La₂MgCoTe [P4/mmm] by r²SCAN+rVV10 → ε1 at 633 nm 2.9, imaginary relative permittivity (2nk) at 633 nm 9.5